Computed values

crystal & space group & case & functional & energy difference ΔE with respect to the R3m arrangement having 20% dissimilar-atom pairs [meV atom⁻¹] \\
\hline
Pb$_4$SSe$_2$Te & R3m & ordered R3m structure with 30% unlike-atom pairs & GGA-PBEsol & 0.121 \\